Simulation summary

- Σ5 (310)[001] symmetric tilt grain boundary in fcc Cu, pulled along its normal at 0 K with the lateral lattice held, 40-site bicrystal 3.6 Å across at its narrowest with boundaries 12 Å apart: RPBE (remark: not checked against measurements) change in the ideal tensile strength from the perfect crystal's (that being pulled the same way in its smallest cell) -29.9 %
- (10-12)[1-210] symmetric tilt grain boundary in hcp Ru, pulled along its normal at 0 K with the lateral lattice held, 32-site bicrystal 2.7 Å across at its narrowest with boundaries 13 Å apart: DFT (PBEsol) (remark: not checked against measurements; too small to tell from the scatter between runs) change in the ideal tensile strength from the perfect crystal's (that being pulled the same way in its smallest cell) -5.1 %
- Σ3 (111)[1-10] symmetric tilt grain boundary in CsCl-type NiAl, pulled along its normal at 0 K with the lateral lattice held, 32-site bicrystal 4.0 Å across at its narrowest with boundaries 14 Å apart: DFT (PBEsol) (remark: not checked against measurements) change in the ideal tensile strength from the perfect crystal's (that being pulled the same way in its smallest cell) -11.6 %
- the Σ11 (113)[1-10] symmetric tilt grain boundary in fcc Ir, pulled along its normal at 0 K with the lateral lattice held, 22-site bicrystal 2.7 Å across at its narrowest with boundaries 13 Å apart: r2SCAN meta-GGA (remark: not checked against measurements) change in the ideal tensile strength from the perfect crystal's (that being pulled the same way in its smallest cell) -29.5 %